Q: What does PET-OMAD-S+D3(BJ) (machine-learned potential) give for Sb6S3Se2Te4 (Cm)?
A: The lowest optical phonon frequency at Γ (imaginary shown as negative) is 45.39 cm^-1.

Q: What does PET-OMat-S (machine-learned potential) give for RbAuS2 (P4/mbm)?
A: The lowest optical phonon frequency at Γ (imaginary shown as negative) is 20.21 cm^-1.

Task: estimate the MACE-MPA-0 (machine-learned potential) result for NiCu4Al2 (R3m).
Answer: lowest optical phonon frequency at Γ (imaginary shown as negative) 57.43 cm^-1

Q: What does MACE-MPA-0 (machine-learned potential) give for Zr2IrPtSi2 (Pmn2_1)?
A: The lowest optical phonon frequency at Γ (imaginary shown as negative) is 85.40 cm^-1.

Task: estimate the PET-OMAD-S (machine-learned potential) result for IrPtGe4 (I4_1/amd).
Answer: lowest optical phonon frequency at Γ (imaginary shown as negative) 88.05 cm^-1

Q: What does DFT-PBEsol give for LaYGeSe (R3m)?
A: The lowest optical phonon frequency at Γ (imaginary shown as negative) is 111.9 cm^-1.

Q: What does EAM (force field) give for PtPdCu2 (Fm-3m)?
A: The lowest optical phonon frequency at Γ (imaginary shown as negative) is 136.9 cm^-1.

Q: What does DFT-PBEsol give for RuNbO4 (I4_1md) (remark: doubtful)?
A: The lowest optical phonon frequency at Γ (imaginary shown as negative) is 127.8 cm^-1.

Q: What does DFT-PBEsol give for MoCoGe (Pnma)?
A: The lowest optical phonon frequency at Γ (imaginary shown as negative) is 84.97 cm^-1.

Task: estimate the DFT-PBEsol result for Ag6ZnGa5 (C2/m).
Answer: lowest optical phonon frequency at Γ (imaginary shown as negative) 56.82 cm^-1

Q: What does SevenNet-l3i5 (machine-learned potential) give for Mg5Ga4Al4 (I4/m)?
A: The lowest optical phonon frequency at Γ (imaginary shown as negative) is 63.27 cm^-1.

Q: What does DFT-PBEsol give for Nb2Au3 (I4/mmm)?
A: The lowest optical phonon frequency at Γ (imaginary shown as negative) is 62.06 cm^-1.

Q: What does SevenNet-0 (machine-learned potential) give for PtPdNi2 (R3m)?
A: The lowest optical phonon frequency at Γ (imaginary shown as negative) is 52.83 cm^-1.

Q: What does DFT-PBEsol give for ZrCo4P2 (P42/mnm)?
A: The lowest optical phonon frequency at Γ (imaginary shown as negative) is 135.0 cm^-1.

Q: What does DFT-PBEsol give for Sc2ZrAl5 (I4/mmm)?
A: The lowest optical phonon frequency at Γ (imaginary shown as negative) is 155.2 cm^-1.

Task: estimate the DFT-PBEsol result for CoPt2Cu4 (Immm).
Answer: lowest optical phonon frequency at Γ (imaginary shown as negative) 50.63 cm^-1

Task: estimate the DFT-PBEsol result for ordered Mg0.25Cd0.75S0.5Se0.5 (R3m).
Answer: lowest optical phonon frequency at Γ (imaginary shown as negative) 28.56 cm^-1

Task: estimate the MACE-MPA-0 (machine-learned potential) result for WTi3O8 (Immm).
Answer: lowest optical phonon frequency at Γ (imaginary shown as negative) -96.73 cm^-1

Task: estimate the DFT (LDA) result for ZrSn2S6 (P-31m).
Answer: lowest optical phonon frequency at Γ (imaginary shown as negative) -47.22 cm^-1

Q: What does DFT-PBEsol give for Ca3Au9Sn2 (C2/m) (remark: doubtful: it relaxed to a cell whose proportions differ from the given one's by over 8%)?
A: The lowest optical phonon frequency at Γ (imaginary shown as negative) is 22.87 cm^-1.

Q: What does DFT-PBEsol give for La3Ir7Rh2 (R-3m)?
A: The lowest optical phonon frequency at Γ (imaginary shown as negative) is 54.72 cm^-1.

Task: estimate the DFT-r2SCAN result for Pd5Se4 (P2_1/c).
Answer: lowest optical phonon frequency at Γ (imaginary shown as negative) 44.22 cm^-1

Task: estimate the SevenNet-l3i5+D3(BJ) (machine-learned potential) result for Mg4NiO5 (C2/m).
Answer: lowest optical phonon frequency at Γ (imaginary shown as negative) 194.3 cm^-1

Task: estimate the MACE-MPA-0+D3(BJ) (machine-learned potential) result for BaSr2O3 (Immm).
Answer: lowest optical phonon frequency at Γ (imaginary shown as negative) 81.93 cm^-1